Calculated properties

| crystal | symmetry | case | functional | E_vac − E_VBM [eV] |
|---|---|---|---|---|
| Sc3Ge6SbTe12 | P-1 | (10-1) surface | DFT (r2SCAN) | 4.91 |
| triclinic Na2O7Sn3(001) surface | P-1, No. 2 | - | DFT (r2SCAN) | 4.92 |
| tetragonal La2O4Zn(103) surface | I4/mmm, No. 139 | - | DFT (r2SCAN) | 4.76 |
| trigonal Lu2N3Y(10-12) surface | P-3m1, No. 164 | - | DFT (r2SCAN) | 3.26 |
| KGdOF2 | Pnma | (100) surface | DFT (r2SCAN) | 4.54 |
| tetragonal Ag2BeS4Sn(110) surface | I-42m, No. 121 | - | DFT (r2SCAN) | 5.97 |
| rhombohedral BiNa4Nb3O12(0001) surface | R-3, No. 148 | - | DFT (r2SCAN) | 5.67 |
| MgZnSnO4 | P4122 | (001) surface | DFT (r2SCAN) | 6.34 |
| rhombohedral Ba3O6U(01-12) surface | R-3, No. 148 | - | r2SCAN+rVV10 | 3.97 |
| tetragonal BeCa2Sb2(100) surface | I-42d, No. 122 | - | DFT (r2SCAN) | 3.92 |
| KCr3Ir2S8 | C2/m | (20-1) surface | DFT (r2SCAN) | 3.86 |
| cubic ClLi6O5V(110) surface | F-43m, No. 216 | - | DFT (r2SCAN) | 6.44 |
| AgMgIn2V3O12 | C2/c | (110) surface | DFT-PBEsol | 6.44 |
| trigonal Ca2F2S(01-11) surface | P-3m1, No. 164 | - | DFT (r2SCAN) | 5.10 |
| orthorhombic HfO4Pb(010) surface | Cmmm, No. 65 | - | r2SCAN+rVV10 | 7.56 |
| VO(AsO4) | P21/c | (001) surface | r2SCAN+rVV10 | 8.83 |